Simulation summary

Q: What does HSE06 ΔSCF on r2SCAN geometries give for a Ga atom (with a share of the trapped electrons; neighbours O at 1.84, 1.87, 1.90 and 1.91 Å; nearest metal In at 3.07 Å; 2.26 Å from the defect) at an O vacancy (charge 0; the missing O was bonded to 1 In, 1 Ga and 1 Zn; nearest metals In at 1.8 Å, Zn at 1.9 Å, Ga at 2.3 Å, In at 2.9 Å and In at 3.5 Å) in am-InGaZnO4 (remark: not checked against measurements; a learned potential made the glass)?
A: The core-level Ga 2p binding-energy shift (relative to its element's mean in the defect-free film) is 0.37 eV.

Task: estimate the LAK ΔSCF on r2SCAN geometries result for a Ga atom (with a share of the trapped electrons; neighbours O at 1.87, 1.91 and 1.95 Å; nearest metal Ga at 2.52 Å; 1.26 Å from the defect) at an O vacancy (charge 0; the missing O was bonded to 3 Ga; nearest metals Ga at 1.3 Å, Ga at 1.7 Å, Ga at 2.4 Å, Ga at 3.3 Å and Ga at 3.7 Å) in am-Ga2O3 (remark: not checked against measurements; a learned potential made the glass).
Answer: core-level Ga 2p binding-energy shift (relative to its element's mean in the defect-free film) -0.29 eV

Task: estimate the r2SCAN ΔSCF result for P on N's site next to a vacancy of N in wurtzite GaN (P63mc) (charge -1, atom: Ga with 2 N at 1.99 Å, 1 P at 2.29 Å and 1 Ga at 2.49 Å, 1.7 Å from the defect) (remark: such values missed their lab check, which had only other elements).
Answer: core-level Ga 2p binding-energy shift (relative to the perfect crystal) -0.92 eV, initial-state part of the Ga 2p shift (relative to the perfect crystal) -0.36 eV and final-state (screening) part of the Ga 2p shift (relative to the perfect crystal) -0.56 eV

Q: What does r2SCAN ΔSCF give for a Ga atom (neighbours O at 1.88, 1.89, 1.91, 1.96 and 2.19 Å; nearest metal Zn at 2.94 Å) in amorphous In-Ga-Zn oxide (In:Ga:Zn = 2:1:1) (defect-free, quenched sample 5) (remark: not checked against measurements; a learned potential made the glass)?
A: The core-level Ga 2p binding-energy shift (relative to its element's mean in the defect-free film) is -0.22 eV.